transition-state theory on HSE06-D3(BJ)//r2SCAN+rVV10 predicts that MoCl5 adsorbed on a full inhibitor layer of trimethoxy(phenyl)silane (bound by SiPh(OMe)3 + H* → SiC8H11O2* + CH4O; 2.1 per nm²), less one molecule per cell, on OH-terminated amorphous SiO₂ (4.1 OH nm⁻²) (1.45 nm² surface unit cell) (remark: not checked against measurements; one patch of a glass that a learned potential made; the reference layer relaxed to a lower form; the slab has a lower form; with estimated vibrations) has an Arrhenius E_des for intact molecular desorption at 400 °C of 1.32 eV, a log10[k_des,mol (s⁻¹)] at 250 °C of 4.8, a log10[k_des,mol (s⁻¹)] at 400 °C of 7.7 and a log10[k_des,mol (s⁻¹)] at 550 °C of 9.5.

rev-vdW-DF2 predicts that the H adatom on acetylacetonate-covered Ru(0001) (2.5 ligands nm⁻²) (1.59 nm² cell, acac: acetylacetonate) has a smallest bond length between H of the adsorbate and Ru of the surface of 1.91 angstrom.